First-principles data

## Pt2Si2S3O3 (Cm)
rSCAN results
hole mass (harmonic mean over directions): 1.030 m_e

## RaSrMgMoO6 (F-43m)
HSE06 hybrid DFT results
remark: doubtful
hole mass (harmonic mean over directions): 1.669 m_e

## Al4N3P (Cm)
DFT-LDA results
hole mass (harmonic mean over directions): 0.383 m_e
shear modulus (Hill average): 80.54 GPa
Young's modulus (Hill average): 206.7 GPa
Poisson's ratio (Hill average): 0.283
Vickers hardness (empirical estimate): 12.16 GPa

## BaTa2S6 (P-31m)
DFT-LDA results
hole mass (harmonic mean over directions): 0.515 m_e
elastic constant C11: 97.31 GPa
elastic constant C12: 59.61 GPa
elastic constant C13: 25.84 GPa
elastic constant C33: 45.52 GPa

## CsLaTeSe (R3m)
r2SCAN meta-GGA results
remark: doubtful
hole mass (harmonic mean over directions): 0.780 m_e

## Be2PN3 (Cmc21)
r2SCAN meta-GGA results
hole mass (harmonic mean over directions): 0.963 m_e

## RbAu3S2 (P-3m1)
MS1 results
hole mass (harmonic mean over directions): 0.427 m_e

## Cd2Zn3SSe4 (R3m)
TASK results
hole mass (harmonic mean over directions): 0.471 m_e

## LaAuS2 (P21/m)
PBEsol+D3 results
hole mass (harmonic mean over directions): 0.395 m_e

## MgLi2SiTe4 (I-42m)
OFR2 results
remark: doubtful
hole mass (harmonic mean over directions): 1.024 m_e

## BaSrNBr (R3m)
HSE06 hybrid DFT results
remark: doubtful
hole mass (harmonic mean over directions): 6.753 m_e

## InAl5As3P3 (P3m1)
WC results
hole mass (harmonic mean over directions): 0.270 m_e

## InNbF6 (Fm-3m)
DFT (PBEsol) results
hole mass (harmonic mean over directions): 1.016 m_e
shear modulus (Hill average): 3.33 GPa
Young's modulus (Hill average): 9.35 GPa
elastic constant C11: 34.32 GPa
elastic constant C12: 6.63 GPa

## Tl2Cu6SeS3 (Cm)
DFT (PBEsol) results
remark: doubtful: the gap is so narrow that the bands may be inverted
hole mass (harmonic mean over directions): 0.453 m_e

## SnZnS2 (P63mc)
optB88-vdW results
hole mass (harmonic mean over directions): 0.604 m_e

## RbPSe3 (Immm)
r2SCAN meta-GGA results
remark: doubtful
hole mass (harmonic mean over directions): 0.840 m_e

## SrBiBO4 (C2/m)
r²SCAN+D3(BJ)-ATM results
remark: doubtful
hole mass (harmonic mean over directions): 4.626 m_e

## Ca2Zn2AsS2Cl (Imm2)
OFR2 results
hole mass (harmonic mean over directions): 0.831 m_e

## In3PAs2 (I-4m2)
mBJ results
hole mass (harmonic mean over directions): 0.150 m_e

## AlGaSe3 (Cc)
HISS results
hole mass (harmonic mean over directions): 0.533 m_e
shear modulus (Hill average): 18.35 GPa
Young's modulus (Hill average): 45.47 GPa
highest zone-centre vibration of the computed cell: 439.7 cm⁻¹
energy of mixing from Ga2Se3 and Al2Se3 in the I41md structure: 1.883 meV/atom
Poisson's ratio (Hill average): 0.239

## MgZnSi2As4 (I-4)
r2SCAN meta-GGA results
hole mass (harmonic mean over directions): 0.226 m_e

## B2CTe (I-42d)
r2SCAN meta-GGA results
hole mass (harmonic mean over directions): 0.371 m_e

## Rb2ZnGeSe4 (I-42m)
DFT-LDA results
hole mass (harmonic mean over directions): 0.534 m_e

## Hg3As2Cl2 (P-1)
r²SCAN+D3(BJ) results
hole mass (harmonic mean over directions): 0.296 m_e